First-principles data

When substitutional Cu–V_Ru pair diffusion along the Σ3 (112)[11̄0] symmetric tilt grain boundary in CsCl-type RuAl is calculated with GGA-PBEsol (remark: not checked against measurements), the ΔE_seg (reference: same defect in bulk RuAl, negative = segregation favored) is -0.35 eV.